Computed values

| formula | symmetry | system | method | remark | result |
|---|---|---|---|---|---|
| the aqueous cleavage of the Ge-O bond of Ge(OH)3-OSiH3 (a cluster model of SiGe's oxide) by HF | - | no further explicit waters, etchant at 1 mol/L, associative path | B3LYP-D4/C-PCM | this method missed its lab check | free energy rise between the two structures that determine the ωB97M-V barrier (25 °C) 76.9 kJ mol⁻¹ |
| ordered Hf0.5Zr0.5O2 | Pc | aluminum-on-hafnium substitution complexed with a nitrogen-on-oxygen substitution (Al_{Hf}–N_{O}), polar orthorhombic phase, Hf and Zr in alternate (001) planes, charge +3, spin 1/2, on the O site with 2 Hf and 1 Zr at a mean 2.11 Å, about C1 symmetry, nucleus: Hf with 7 O at 2.08 to 2.28 Å, 3.03 Å from the atom with the most spin | HSE06 hybrid DFT | the isotropic part lacks core polarization | hafnium-177 hyperfine interaction tensor eigenvalue closest to zero 3.32 MHz; intermediate-magnitude principal value of the ¹⁷⁷Hf hyperfine tensor 3.58 MHz; largest-magnitude principal value of the ¹⁷⁷Hf hyperfine tensor 5.50 MHz |
| 4H-CSi | - | oxygen-on-carbon substitution complexed with a scandium-on-silicon substitution (O_{C}–Sc_{Si}), hexagonal C site plus cubic (k) Si site, M(q = 0) = 1 μ_B, M(q = -1) = 0 μ_B | HISS | such values missed their lab check | structural relaxation energy of the q = 0 state from the atomic positions of the q = -1 state 0.73 eV; electron–phonon coupling strength (Huang–Rhys factor) in charge state 0, from the geometry of charge state -1 16; effective harmonic phonon energy of the q = 0 potential energy curve in the 0/-1 configuration coordinate diagram 43 meV; structural relaxation energy of the q = -1 state from the atomic positions of the q = 0 state 0.62 eV; electron–phonon coupling strength (Huang–Rhys factor) in charge state -1, from the geometry of charge state 0 12; effective harmonic phonon energy of the q = -1 potential energy curve in the 0/-1 configuration coordinate diagram 49 meV |
| wet-etch step in which aqueous HF2⁻ breaks the Si-Ge bond of the SiGe cluster model SiH2(GeH3)-GeH3 | - | plus 2 explicit H2O, etchant conc. 1 M, proceeding associatively | ωB97M-V/SMD//B3LYP-D4 | this method missed its lab check; no saddle was found, so a constrained structure stands in for it | relative free energy of TS2 at 25 °C (Si-Ge cleavage, separated reactants taken as zero) 74.9 kJ mol⁻¹ |